DFT results

r2SCAN run on cubic YGa3 (Pm-3m), on the lattice of ScGa3 finished: mean nearest-neighbour distance = 2.887 angstrom, mean Y-site bond distance (CN = 12) = 2.887 angstrom
PBEsol run on BiAlSe3 (R-3c), on the lattice of YAlSe3 finished: mean nearest-neighbour distance = 2.570 angstrom, mean Bi-site bond distance (CN = 3) = 2.859 angstrom
PBE run on rhombohedral ScB4N5 (R3m), on the lattice of AlB4N5 finished: mean nearest-neighbour distance = 1.551 angstrom, mean Sc-site bond distance (CN = 4) = 1.931 angstrom
PBE run on HfSeTe, sheet, +2.4% biaxial strain in its plane finished: mean nearest-neighbour distance = 2.769 angstrom, thickness excluding van der Waals radii = 3.255 angstrom, shortest Hf–neighbor distance in the first coordination shell = 2.695 angstrom, maximum distance from Hf to its first-shell neighbors = 2.918 angstrom
PBE run on trigonal Ge3C (P3m1), +1.6% biaxial strain in the (0001) plane, other dimensions held finished: mean nearest-neighbour distance = 2.163 angstrom, shortest Ge–neighbor distance in the first coordination shell = 2.027 angstrom, maximum distance from Ge to its first-shell neighbors = 2.500 angstrom
PBEsol run on theta-Al2O3, +2% uniaxial strain along [001], other dimensions held finished: mean nearest-neighbour distance = 1.802 angstrom, shortest O–neighbor distance in the first coordination shell = 1.766 angstrom, maximum distance from O to its first-shell neighbors = 2.014 angstrom
PBEsol run on rhombohedral TiVSi2 (R-3m), on the lattice of TiTaSi2 finished: mean nearest-neighbour distance = 2.512 angstrom, mean V-site bond distance (CN = 6) = 2.489 angstrom
PBE+D3(BJ) run on trigonal NbWS3Se (P3m1), +2% biaxial strain in the (0001) plane, other dimensions held finished: mean nearest-neighbour distance = 2.470 angstrom, shortest S–neighbor distance in the first coordination shell = 2.444 angstrom, maximum distance from S to its first-shell neighbors = 2.451 angstrom
PBE run on TiSi2O6 (C2), -3% biaxial strain in the (001) plane, other dimensions held finished: mean nearest-neighbour distance = 1.648 angstrom, shortest O–neighbor distance in the first coordination shell = 1.625 angstrom, maximum distance from O to its first-shell neighbors = 1.812 angstrom
PBEsol run on monoclinic Zr2CoNiSi4 (Pm), +1.5% biaxial strain in the (001) plane, other dimensions held finished: mean nearest-neighbour distance = 2.406 angstrom, shortest Ni–neighbor distance in the first coordination shell = 2.301 angstrom, maximum distance from Ni to its first-shell neighbors = 2.664 angstrom
PBE run on tetragonal Ba2NbSnO6 (P4/mmm), +1.5% biaxial strain in the (001) plane, other dimensions held finished: mean nearest-neighbour distance = 2.253 angstrom, shortest Nb–neighbor distance in the first coordination shell = 1.956 angstrom, maximum distance from Nb to its first-shell neighbors = 2.132 angstrom
PBEsol run on tetragonal Nb4VN5 (I4/mmm), +3% biaxial strain in the (100) plane, other dimensions held finished: mean nearest-neighbour distance = 2.167 angstrom, shortest Nb–neighbor distance in the first coordination shell = 2.199 angstrom, maximum distance from Nb to its first-shell neighbors = 2.345 angstrom
PBE run on BiSbSe3, sheet, +1% uniaxial strain along a shortest lattice vector finished: mean nearest-neighbour distance = 2.881 angstrom, thickness excluding van der Waals radii = 6.947 angstrom, shortest Bi–neighbor distance in the first coordination shell = 2.868 angstrom, maximum distance from Bi to its first-shell neighbors = 3.103 angstrom, resulting in-plane strain in the transverse direction = -0.262 %
PBEsol run on rhombohedral NaBiSe2 (R3m), on the lattice of CuBiSe2 finished: mean nearest-neighbour distance = 2.502 angstrom, mean Na-site bond distance (CN = 4) = 2.484 angstrom
PBEsol run on NaLiAsPN4 (I-4), +1.5% uniaxial strain along [001], other dimensions held finished: mean nearest-neighbour distance = 1.826 angstrom, shortest N–neighbor distance in the first coordination shell = 1.652 angstrom, maximum distance from N to its first-shell neighbors = 1.814 angstrom
PBE run on tetragonal NbPO5 (P4/nmm), -3% biaxial strain in the (001) plane, other dimensions held finished: mean nearest-neighbour distance = 1.593 angstrom, shortest O–neighbor distance in the first coordination shell = 1.526 angstrom, maximum distance from O to its first-shell neighbors = 1.763 angstrom
r2SCAN run on SnGe9 (Imm2), -3% biaxial strain in the (100) plane, other dimensions held finished: mean nearest-neighbour distance = 2.416 angstrom, shortest Sn–neighbor distance in the first coordination shell = 2.553 angstrom, maximum distance from Sn to its first-shell neighbors = 2.572 angstrom
PBEsol run on orthorhombic In2GaP3 (Imm2), +2.25% shear strain between [010] and [100] finished: mean nearest-neighbour distance = 2.419 angstrom, shortest In–neighbor distance in the first coordination shell = 2.526 angstrom, maximum distance from In to its first-shell neighbors = 2.542 angstrom
rev-vdW-DF2 run on Ge2BiSb3Te8 (Pm), +1.5% biaxial strain in the (001) plane, other dimensions held finished: mean nearest-neighbour distance = 3.002 angstrom, shortest Ge–neighbor distance in the first coordination shell = 2.867 angstrom, maximum distance from Ge to its first-shell neighbors = 2.898 angstrom
PBEsol run on monoclinic InAlGa3Sb5 (Pm), +3% uniaxial strain along [001], other dimensions held finished: mean nearest-neighbour distance = 2.700 angstrom, shortest Sb–neighbor distance in the first coordination shell = 2.683 angstrom, maximum distance from Sb to its first-shell neighbors = 2.863 angstrom
PBEsol run on Ba2TiSnO6 (I4/mmm), on the lattice of Sr2TiSnO6 finished: mean nearest-neighbour distance = 2.115 angstrom, mean Ba-site bond distance (CN = 12) = 2.806 angstrom
PBEsol run on rhombohedral NaVO2 (R-3m), on the lattice of NaCrO2 finished: mean nearest-neighbour distance = 2.103 angstrom, mean V-site bond distance (CN = 6) = 2.030 angstrom
r2SCAN run on Y4AgHg2In (R-3m), +3.38% shear strain between [0001] and [11-20] finished: mean nearest-neighbour distance = 3.145 angstrom, shortest Ag–neighbor distance in the first coordination shell = 3.144 angstrom, maximum distance from Ag to its first-shell neighbors = 3.215 angstrom
PBEsol run on tetragonal Ti2NiSi (I-4m2), on the lattice of Mn2NiSi finished: mean nearest-neighbour distance = 2.463 angstrom, mean Ti-site bond distance (CN = 12) = 2.483 angstrom
r2SCAN run on rhombohedral Fe2Co2Ni (R3m), on the lattice of Fe2Co2Pt finished: mean nearest-neighbour distance = 2.536 angstrom, mean Ni-site bond distance (CN = 12) = 2.602 angstrom
PBE run on hexagonal Zr4ZnGeC2 (P-6m2), +2.4% uniaxial strain along [11-20], other dimensions held finished: mean nearest-neighbour distance = 2.470 angstrom, shortest C–neighbor distance in the first coordination shell = 2.297 angstrom, maximum distance from C to its first-shell neighbors = 2.333 angstrom
PBEsol run on hexagonal ordered Si0.5Ge0.5 (P63mc), on the lattice of SiSn finished: mean nearest-neighbour distance = 2.588 angstrom, mean Ge-site bond distance (CN = 4) = 2.594 angstrom
PBE run on rhombohedral RbLiNb2O6 (R32), on the lattice of KLiNb2O6 finished: mean nearest-neighbour distance = 2.094 angstrom, mean Rb-site bond distance (CN = 12) = 2.807 angstrom
PBE run on rhombohedral Ti3NbC4 (R-3m), on the lattice of Zr3NbC4 finished: mean nearest-neighbour distance = 2.313 angstrom, mean Ti-site bond distance (CN = 6) = 2.325 angstrom
PBEsol run on InTe, sheet finished: mean nearest-neighbour distance = 2.811 angstrom, thickness excluding van der Waals radii = 3.726 angstrom, lattice parameter along the a axis = 4.290 angstrom, unit-cell parameter b = 11.30 angstrom, mean Te-site bond distance (CN = 3) = 2.862 angstrom
PBEsol run on ReSeTe, sheet (remark: doubtful: the cell's symmetry or starting geometry may have kept it from a lower structure) finished: mean nearest-neighbour distance = 2.559 angstrom, thickness excluding van der Waals radii = 3.195 angstrom, lattice parameter along the a axis = 3.516 angstrom, mean Re-site bond distance (CN = 6) = 2.585 angstrom
PBEsol run on monoclinic ordered Sn0.25Ge0.375Si0.375 (Cm), +2% uniaxial strain along [100], other dimensions held finished: mean nearest-neighbour distance = 2.460 angstrom, shortest Ge–neighbor distance in the first coordination shell = 2.423 angstrom, maximum distance from Ge to its first-shell neighbors = 2.639 angstrom